Computed values

HSE06 gives beta-HfB2O5 a calculated E_g of 6.27 eV.
r2SCAN+D4 predicts that rhombohedral Y2Te3 (yttrium sesquitelluride) [R-3m] has a density of 5.32 g/cm³.
r2SCAN predicts that monoclinic Ag3CrF6 [C2/c] has a calculated E_g of 1.28 eV.
r2SCAN predicts that tetragonal BaIr2C (001) [P4/mmm] has an E_vac − E_F of 1.58 eV.